| Compound | System | Functional | Remark | Stable charge state q for all Fermi levels in the 4H-SiC gap [e] |
|---|---|---|---|---|
| substitutional carbon defect (C_Si) near the SiO2-on-SiC interface (4H polytype, (11-20) plane) | at a depth of 3.8 Å in the 4H-SiC from interface 1, site bound to 4 C | HSE | one site in one model; shallow levels aren't counted | 0.00 |